Computed values

initially bare anatase TiO2(001) surface at an adsorbed HF coverage of 5.5 nm⁻², lateral cell area of 1.28 nm² / r2SCAN+rVV10 (remark: a rebuilt layer, which a real surface needn't reach; the starting surface has a lower form) / mean net atomic charge (Bader) of added H with 1 O neighbours 0.64 e / ⟨d(H–O)⟩ for added H bonded to 1 O 0.977 Å